Within hybrid DFT (HSE06), the (100) surface of RbAuS2 (Cmcm) (14.2 Å film) is found to have a calculated VBM–CBM gap of 1.51 eV. A nanosheet of TeAsI (P21/m, No. 11) (3-layer-thick film) was studied in DFT-LDA, where its electron affinity (EA) equals 4.46 eV. In3AlN2As2 (Cm) was studied in hybrid DFT (HSE06), where its density of states within about 0.2 eV of the Fermi energy equals 0.099 states/eV per atom. RbTl2InBr4 (P2/m, No. 10) was studied in DFT (PBEsol), where its calculated widest DOS gap near the Fermi level EF equals 1.720 eV and its calculated highest occupied to lowest unoccupied eigenvalue gap equals 1.720 eV. The (10-10) surface of NaICl2 (P63/mmc) (11.4 Å film) was studied in hybrid DFT (HSE06), where its electron affinity (EA) equals 4.23 eV. Y3FeAl3Sn2 (P-62m, No. 189) was studied in hybrid DFT (HSE06), where its density of states within about 0.2 eV of the Fermi energy equals 0.172 states/eV per atom. Ca3Mg4Sc (P4/mmm, No. 123) was studied in PET-OMAD-S (machine-learned potential) (remark: without LO-TO splitting), where its highest optical phonon frequency at Γ equals 222 cm^-1. Within PET-OMat-S (machine-learned potential), Pt substituting for Mg in MgCN2 (R-3m) (1 in 16) is found to have a substitutional energy of 5.32 eV. Within DFT (r2SCAN), Hf6Fe5Co(001) surface (Immm, No. 71) (t_film = 19.8 Å) (remark: doubtful) is found to have a surface formation energy of 2.20 J/m². Ge at the Ga position in MgGa2SiN4 (I-42m, No. 121) (1-in-10 replacement) was studied in hybrid DFT (HSE06), where its calculated widest DOS gap near the Fermi level EF equals 3.975 eV and its calculated highest occupied to lowest unoccupied eigenvalue gap equals 0.000 eV. TiNb2C(10-10) surface (P63/mmc, No. 194) (t_film = 5.3 Å) was studied in HISS, where its calculated VBM–CBM gap equals 0.00 eV. Pt at the Au position in CaY2Au2CuIn3 (Cm, No. 8) (1-in-6 replacement) was studied in DFT-LDA (remark: doubtful: it includes the strain energy of another functional's geometry), where its substitutional energy equals -0.56 eV.